Q: What does r²SCAN give for the (20-21) surface of HoCo4Ni in P-6m2?
A: The surface formation energy is 2.12 J/m2.